At the r2SCAN+rVV10 level, the reaction La-O + NH3 → La-NH2 + H-O of one molecule with one La-O bond in non-crystalline La₂Hf₂O₇ (one representative 2.57 Å bond, the attacked lanthanum having 6 O neighbours and the leaving O having 4 La neighbours at 97°, 98° and 146° from the bond, in the reacted configuration) (remark: a learned potential made the glass; other bonds change too; the attacked bond doesn't fully break) shows a La–O distance for the scissile bond (attacked to departing atom) of 2.87 angstrom, a La(attacked)–N(molecule) distance of 2.50 angstrom, a separation between the incoming molecule's N and the transferred H of 3.69 angstrom and a separation between the departing oxygen and the hydrogen being transferred of 1.01 angstrom.
At the HSE06-D3(BJ)//r2SCAN+rVV10 level, the etch step (*Ge)(*Si)(*SiH)GeH + H2O2(g) → (*Si)(*SiH)GeH(OH) + *Ge(OH) (H2O2 breaking the Ge-Ge back bond) on H-terminated Si₀.₅Ge₀.₅(100)-(2×1) with one H per dimer atom (initial d(Ge–H) = 1.54 Å, d(Ge–Si) = 2.40 and 2.46 Å, d(Ge–Ge) = 2.44 Å at the reacting Ge, cleaved bond 2.44 Å, cell area 1.22 nm²) (remark: not checked against measurements; one random arrangement of the alloy) shows a reactant adsorption energy (negative if bound) of -0.28 eV and a reaction energy ΔE_r (product relative to isolated reactants) of -2.60 eV.
At the HSE06 ΔSCF on r2SCAN+rVV10 geometries level, a surface Hf atom (bonded to 3 F and 3 O, and to Cl of the adsorbate; 2.6 Å below the adsorbate-free surface's top heavy atom) beside intact adsorbed TiCl4 on amorphous HfO₂ with 6.7 F atoms/nm² (0.84 nm⁻² coverage) (remark: its lab check passed, but had no case like this; one small patch, and a learned potential made the glass; the surface is metastable, as it has a lower form; a bond of the surface opens; less sure for a transition metal in a compound) shows a Hf 4f7/2 relative binding energy (substrate line set to zero) of 0.39 eV.
At the r2SCAN on r2SCAN+rVV10 geometries level, a free-standing (110) film of 6 cation layers cut from rutile (P42/mnm) SnO2 (2×1 cell, bare, doped with 1 Zn for Sn and 1 O vacancy per 43 Å² cell, dopants in the second cation layer) (remark: not checked against measurements) shows a solution energy (taking up wurtzite ZnO and giving off rutile SnO2) of 2.188 eV per Zn and a ΔE_vac(doped) − ΔE_vac(undoped) with ΔE_vac taken as dopant-side face minus far face of -0.07 eV.
According to r2SCAN-D4/SMD//B3LYP-D4, HCl attack on an Al(OH)₂(H₂O)-PH₂ cluster representing AlP with Al–P bond rupture in aqueous medium (via initial addition of the incoming ligand to the metal, 1 M etchant as a preformed complex, 3 added explicit waters) (remark: this method missed its lab check; the change with temperature is unreliable; the metal has fewer neighbors than in many solids, so may react far more easily than its film; the metal may hold too few waters; ωB97M-V's barriers on metals are below measured ones) has a log10 k (Eyring, per bond, k in s⁻¹, 80 °C, 1 M preassociated etchant) of 8.3.
At the HISS level, the Ag_Zn–Vac_Zn complex in zinc(II) oxide (ZnO) (spin-polarized, total moment 1 μB at charge state -2 and 0 μB at charge state -3) (remark: the pair isn't bound at some charges; an unsure charge correction; from an extrapolated curve; such barriers missed their lab check, and real ones can be far lower) shows a ΔE_b for hole capture, q = -3 (classical, from potential energy curves along the configuration coordinate) of 1.23 eV.
At the HSE06 on r2SCAN geometries level, an O atom (bonded to 1 In and 3 Zn; 3.74 Å from the defect) at an O vacancy (charge +2; the missing O was bonded to 2 In and 1 Zn; nearest metals In at 2.4 Å, In at 2.4 Å, Zn at 2.7 Å, Zn at 3.0 Å and Zn at 3.4 Å) in In-Zn-O in the amorphous phase (In:Zn at. ratio 1:3) (remark: such values missed their lab check; a learned potential made the glass) shows a nuclear quadrupole coupling constant C_Q of ¹⁷O of 2.82 MHz.
According to DFT-HSE06, Re_Mo in 2H-molybdenum(IV) sulfide (P6₃/mmc) (spin-polarized, total moment 0 μB at charge state +1 and 1 μB at charge state 0) (remark: such values missed their lab check) has a reorganisation energy λ for q = +1, starting at the q = 0 equilibrium geometry of 0.27 eV, a Huang–Rhys S of the final charge state +1 after a vertical transition at the geometry of charge state 0 of 14, an effective phonon energy at charge +1, +1/0 configuration coordinate of 20 meV, a reorganisation energy λ for q = 0, starting at the q = +1 equilibrium geometry of 0.14 eV, a Huang–Rhys S of the final charge state 0 after a vertical transition at the geometry of charge state +1 of 7.9 and an effective phonon energy at charge 0, +1/0 configuration coordinate of 18 meV.
According to rev-vdW-DF2, adsorbed Ni(PF₃) on the Ni-terminated δ-phase Ni₂Si(100) slab (lattice parameters b < a < c) with a preadsorbed SiCl coverage of 8.6 nm⁻² (supercell area of 1.05 nm²) (remark: the layer rearranges into a higher form than its reference, and a lower one may exist; the layer has a lower arrangement that the search missed) has a Bader charge on the adsorbate (net) of 0.05 e, an adsorption-induced work function shift Δφ of 0.04 eV and a maximum harmonic vibrational wavenumber of the adsorbate of 855 1/cm.
According to DD-PBE0 on HSE06 geometries, the Fe_Ga–Ge_Ga complex in gallium(III) nitride (GaN) (charge 0, spin 2, about C1 symmetry, nucleus: Ge with 4 N at 1.83 to 1.89 Å, part of the defect, 3.22 Å from the atom with the most spin) (remark: the isotropic part lacks core polarization) has an a_iso(⁷³Ge) of 0.16 MHz and a uniaxial part (A∥ − A_iso)/2 of the Ge-73 hyperfine tensor of -0.06 MHz.
According to r2SCAN+rVV10, Sb_Se in a penta-PdSe₂ single layer without substrate (remark: not checked against measurements) has a neutral formation energy referenced to solid Sb and solid Se of 0.85 eV.
According to DD-PBE0 on HSE06 geometries, the S_Si–Nᵢ complex in elemental silicon (Si) (charge 0, spin 1/2, about Cs symmetry, nucleus: Si with 4 Si at 2.35 to 2.36 Å, 3.87 Å from the atom with the most spin) (remark: the cell is far too small for this state) has a ∫(ρ↑ − ρ↓) dV over the atom's Voronoi cell of 0.009 electrons.
According to DFT-PBEsol, an adsorbed niobium cluster of 5 atoms on clean distorted cubic TaN(100) (most stable 3D or vertical isomer) (remark: a soft, vacancy-free slab, unlike the real crystal) has a smallest Nb-Nb separation within the cluster of 2.51 angstrom, a shortest adsorbate–N(surface) distance of 2.06 angstrom, a q_B(cluster) of 1.28 e, a Σm_Hirshfeld over the cluster atoms (spin only) of 0.0 Bohr magnetons and an adhesion energy relative to the free cluster frozen in its supported geometry (positive = bound) of 15.27 eV.
At the r2SCAN+rVV10//rev-vdW-DF2 level, cyclo[CH₂CH₂CHCHCH] on the Al/Cu-terminated η2-CuAl(001) surface (b < c < a setting) (remark: the same calculation in rev-vdW-DF2 missed its lab check) shows a formation energy w.r.t. CH₄(g) + H₂(g) of 4.73 eV.
According to PBEsol on HSE06 geometries, N on O's site next to N on O's site in monoclinic ZrO2 (P21/c) (charge +2, spin 1, on the O site with 3 Zr at a mean 2.09 Å and the O site with 3 Zr at a mean 2.09 Å, about C1 symmetry, nucleus: Zr with 6 O at 2.07 to 2.26 Å and 1 N at 2.28 Å, 2.28 Å from the atom with the most spin) (remark: the ground state is unsure) has a C_Q(⁹¹Zr) of 25.9 MHz and a ∫(ρ↑ − ρ↓) dV over the atom's Voronoi cell of 0.044 electrons.
According to DFT-HSE06, interstitial Rh in β-Si3N4 (P63/m) (charge +2, spin 1/2, about Ci symmetry, nucleus: N with 3 Si at 1.78 to 1.80 Å and 1 Rh at 2.29 Å, 2.29 Å from the atom with the most spin, mean of 2 alike, the lower in isotropic coupling's size of 2 such) (remark: the sign means little, as η is near 1) has a C_Q(¹⁴N) of -0.68 MHz and an electric field gradient asymmetry parameter of 0.90.
According to r2SCAN on HSE06 geometries, Ag_Si in 4H-carborundum (4H polytype, charge -1, spin 1, on the hexagonal site of Si, about C3v symmetry, nucleus: Si with 4 C at 1.81 to 1.90 Å, 3.31 Å from the atom with the most spin, mean of 3 alike) has a ∫(ρ↑ − ρ↓) dV over the atom's Voronoi cell of 0.006 electrons.
At the optB88-vdW//rev-vdW-DF2 level, CH₃CHCH₂* → CH₃CCH₂* + H* on the Al-terminated NiAl(100) surface (remark: not checked against measurements) shows a ΔE_rxn (species adsorbed separately) of 0.11 eV.
According to PBEsol ΔSCF on r2SCAN+rVV10 geometries, an F atom (bonded to Ti, and to Ir of the surface; F-Ti 1.93 Å, F-surface Ir 2.14 Å) of intact adsorbed TiF4 on (111) surface of iridium with 25% of its fcc hollows occupied by oxygen in a 2×2 superstructure (0.98 nm⁻² coverage) (remark: not checked against measurements; partly dissociated, with a bond stretched by over 18%; a bond of the surface opens) has a F 1s BE shift (after adding the work function of the surface without adsorbates, reference: F attached to Ti in TiF₄ vapor) of -3.39 eV.
At the DFT-r2SCAN level, diffusion of the Si vacancy along the Σ9 (221)[1-10] symmetric tilt grain boundary in fluorite CoSi2 (remark: not checked against measurements) shows a defect segregation energy with respect to bulk CoSi₂ (negative = bound) of -1.37 eV.
At the DFT-r2SCAN level, a Ga atom (bonded to 5 O at 1.84 to 2.10 Å) in Ga-Zn-O in the amorphous phase (Ga:Zn at. ratio 2:1) (sample 8, generated by quenching, no defect introduced) (remark: such values missed their lab check; a learned potential made the glass) shows a ⁷¹Ga QCC (C_Q) of -18.4 MHz and a quadrupolar asymmetry parameter η_Q of 0.24.
According to rev-vdW-DF2, Rh_Ti in Ti(0001) (site depth 2.2 Å) (remark: this method missed its lab check on pure metals; magnetic, but relaxed without spin) has an E_sub (Rh replacing Ti, solid Rh and Ti as references) of -0.98 eV and a solute segregation energy (zero at the corresponding site 4.5 Å deep, negative where this site is more stable) of 0.11 eV.
At the LAK on r2SCAN geometries level, an O atom (bonded to 3 Ga; 2.86 Å from the defect) at interstitial H (charge +1; as a hydroxyl; nearest metals Ga at 2.5 Å, Ga at 2.6 Å, Ga at 2.6 Å, Ga at 3.1 Å and Ga at 3.2 Å) in amorphous 1:4:1 indium-gallium-zinc oxide (remark: such values missed their lab check; a learned potential made the glass) shows a nuclear quadrupole coupling constant C_Q of ¹⁷O of 5.48 MHz.
At the HSE06 ΔSCF on r2SCAN+rVV10 geometries level, an O atom (bonded to C and Si; accepting an H bond from O) of intact adsorbed SiPh(OMe)3 on am-Al₂O₃ with a surface OH concentration of 7.2 per nm² (0.45 nm⁻² coverage) (remark: not checked against measurements; one small patch, and a learned potential made the glass; the surface is metastable, as it has a lower form) shows a core-level O 1s binding-energy shift (relative to O bonded to C and Si in gaseous SiPh(OMe)3) of 0.42 eV.
According to rev-vdW-DF2, the band of the torsion of CH3 bonded to N (mixed with the skeletal bend at Hf bonded to three N and two O; rock of CH3 bonded to N; 2 modes per cell) at the reacting site after the step B-O-H* + Hf(NMe2)4 → B-O-Hf(NMe2)3* + HNMe2 (earlier: BCl3 binds at O-H and loses Cl as HCl, then H2O replaces the grafted group's Cl with OH, releasing HCl (twice)) on (101)-oriented alpha-cristobalite SiO₂ with 4.9 Q3 Si-OH surface sites per nm² (1.6 nm² surface cell) (remark: not checked against measurements; the product may have lower forms; less sure, as it couples to atoms that were held) has an IR intensity per cell from the dynamic dipole normal to the surface of 6.2 km/mol.
At the DFT-r2SCAN level, rhombohedral platinum cobaltate (PtCoO₂) (R3̄m) (delafossite structure, in shear on (0001) along [0-110], other stresses relaxed) (remark: run without spin, though a magnetic state lies lower at the highest stress) shows a Pt-O bond length (most elongated bond of this type) under a shear strain of 17.5% of 2.023 angstrom, a Pt-O bond length (most elongated bond of this type) under a shear strain of 21% of 2.037 angstrom, a Pt-O bond length (most elongated bond of this type) under a shear strain of 24.5% of 2.054 angstrom, a Pt-O bond length (most elongated bond of this type) under a shear strain of 28% of 2.078 angstrom, a Pt-O bond length (most elongated bond of this type) under a shear strain of 31.5% of 2.111 angstrom and a Pt-O bond length (most elongated bond of this type) under a shear strain of 35% of 2.163 angstrom.
At the r2SCAN+rVV10 level, a w-Al₀.₈₆B₀.₁₄N(0001) capacitor (Al(111) electrodes, shorted, V = 0) (single-domain film of 8 cation layers, minority cations ordered in zigzag chains, sharp interfaces, fcc Al electrodes strained to the film lattice) (remark: not checked against measurements; the electrode is strained by up to 5.2%; an electrode reconstructed) shows an out-of-plane electric field E_film (negative if opposed to the polarization P) of 0.2 MV/cm.
At the rev-vdW-DF2 level, dissociation of adsorbed AlI₄ into AlI₃* and I* on Al-terminated ZrAl₃(110) (D0₂₃ structure) (remark: this method missed its lab check; no saddle, as the path falls straight to the products) shows a barrier along the proposed path, relative to the adsorbed reactant of 0.04 eV.
At the r2SCAN-D4//ωB97X-D3(BJ) level, the gas-phase reaction MoCl₄ + HBr → MoBrCl₃ + HCl (remark: the same calculation in ωB97M-V missed its lab check on activation energies) shows a TS enthalpy relative to isolated reactants (triplet surface, T = 298 K) of 48.9 kJ/mol.
According to r2SCAN+rVV10//rev-vdW-DF2, SiH adsorbed on a silicon-terminated Mo₃Si(110) slab precovered with 8.9 carbon atoms per nm² (supercell area of 1.35 nm²) (remark: the same calculation in rev-vdW-DF2 missed its lab check on clean surfaces; the surface itself rearranges; the layer rearranges into a higher form than its reference, and a lower one may exist; an adsorbed state may be short-lived; may include a further rebuilding of the surface) has a change in adsorbate binding energy from the clean surface (positive = weakened, negative = strengthened) of 0.82 eV.
At the DFT-r2SCAN level, Ta at the Σ7(321)[1̄11] symmetric tilt GB in fcc Cu (1.05 solute atoms/nm²) (remark: this method missed its lab check) shows a solute segregation energy from its most stable site in bulk Cu to the most favourable segregation site (negative for exothermic segregation) of -0.78 eV.
At the HISS level, H interstitial close to the Ge(001)/Al₂O₃ interface (0.2 Å into the Ge from interface 1, the upper (001) face of Ge against Al2O3, bonded to 1 O at charge +1, bonded to 1 Ge at charge -1, Fermi level at the VBM of Ge, against H2 molecules) (remark: one site in one model; its depth differs with its charge; not checked against measurements) shows an E_form(q = +1) of -1.15 eV.